At the LDA level, ZrMn$_2$Zn$_3$ (P4/mmm, no. 123) (remark: not the ground state) shows a density of electronic states g(E) within roughly 0.2 eV on either side of the Fermi level of 0.648 states/eV per atom, a spin polarization around the Fermi energy of 0.39 % and a largest local magnetic moment (spin contribution) of 2.794 Bohr magnetons. At the PBEsol level, Pd3Al (I4/mmm) shows a density of electronic states g(E) within roughly 0.2 eV on either side of the Fermi level of 0.493 states/eV per atom, a mean Fermi speed of 5.014 10⁵ m/s, a shear modulus (VRH average) of 47.31 GPa, a Young's modulus (Voigt–Reuss–Hill average) of 131.1 GPa, an elastic stiffness constant C$_{11}$ of 213.6 GPa and an elastic stiffness constant C$_{12}$ of 176.5 GPa.